We ran r²SCAN+U on NiGeTeO6 in P-31c and found that its site-averaged Ni spin moment (incl. induced contributions) is 2 μB.